First-principles data

## V36Rh17C18Sb (No. 187)
DFT-r2SCAN results
net moment: 0.00 μB per atom

## ScHf5N6 (C2/m)
DFT-r2SCAN results
net moment: 0.00 μB per atom

## Ca7MgNb8F48 (No. 2)
DFT-r2SCAN results
remark: the magnetic order is undecided
net moment: 0.12 μB per atom

## CaPb15O16 (No. 8)
HSE06+D3 results
net moment: 0.00 μB per atom

## Sc5ZrN4 (No. 8)
DFT-r2SCAN results
net moment: 0.00 μB per atom

## Ba24NiZr5O36 (No. 147)
DFT-r2SCAN results
net moment: 0.00 μB per atom

## CaCu5-type SrCu5 (P6/mmm)
DFT-r2SCAN results
net moment: 0.00 μB per atom

## LuVO3 perovskite
DFT-r2SCAN results
net moment: 0.40 μB per atom

## MnAlSi (No. 139)
DFT-r2SCAN results
net moment: 0.00 μB per atom

## Na2Zn3SnP4 (No. 8)
r²SCAN+rVV10 results
net moment: 0.00 μB per atom

## Ba6Au3Sb (Amm2)
DFT-r2SCAN results
net moment: 0.00 μB per atom

## Sn2GeO6 (No. 136)
r²SCAN+rVV10 results
net moment: 0.00 μB per atom

## Ca4Mn3SbO12 (P-1)
r²SCAN+U results
net moment: 0.50 μB per atom

## Pd(BF4)F (No. 85)
r²SCAN+rVV10 results
net moment: 0.00 μB per atom

## G-phase Ti6Ni16Ge7
DFT (LDA) results
net moment: 0.00 μB per atom

## CuIn2AsS2 (I-4m2)
r²SCAN+rVV10 results
net moment: 0.00 μB per atom

## BiSbTeSe2 (No. 160)
optB86b-vdW results
net moment: 0.00 μB per atom

## Ca3Pd2Ga9 (No. 71)
DFT-r2SCAN results
net moment: 0.00 μB per atom

## LiNO3 (No. 167)
r²SCAN+rVV10 results
net moment: 0.00 μB per atom

## KInCr2O8 (R-3)
r²SCAN+rVV10 results
net moment: 0.00 μB per atom

## SrNb2O6 (No. 60)
DFT-r2SCAN results
net moment: 0.00 μB per atom

## Sc3Ir4Al (No. 47)
DFT-r2SCAN results
net moment: 0.00 μB per atom

## Ca2Pt2Si (No. 15)
DFT-r2SCAN results
net moment: 0.00 μB per atom

## K2MgS2 (No. 72)
DFT-r2SCAN results
net moment: 0.00 μB per atom